Computed values

rev-vdW-DF2 predicts that SiH3 adsorbed on Si-terminated C54-TiSi2(111) precovered with 8.8 Br per nm² (1.36 nm² cell) (remark: the surface itself rearranges; an adsorbed state may be short-lived; the layer has a lower arrangement that the search missed; the search may have missed a lower arrangement of the layer; may include a further rebuilding of the surface; the layer is metastable) has a shortest adsorbate-surface Si-Si bond length of 2.42 angstrom and a d_Si–H of the adsorbed species of 1.49 angstrom.